formula; functional; remark; calculated insulator gap [eV]
strontium oxide/InAlAs2; dielectric-dependent PBE0; "a learned potential made the glass; this method failed its lab check"; 4.125
Ga0.8La0.2O1.5/4H-SiC; dielectric-dependent PBE0; a learned potential made the glass; 5.055
amorphous Hf0.6Ta0.4O2.2 on InP; dielectric-dependent PBE0; "a learned potential made the glass; this method failed its lab check"; 5.910
Al0.7Ga0.3O1.29N0.14/4H-SiC; dielectric-dependent PBE0; a learned potential made the glass; 5.508